DFT results

With HSE06, we obtain for Sc4MgZnO8 (space group F-43m) (remark: doubtful: it includes the strain energy of another functional's geometry) an energy of mixing from Sc2ZnO4 and Sc2MgO4 in the Fd-3m structure of -0.752 meV/atom.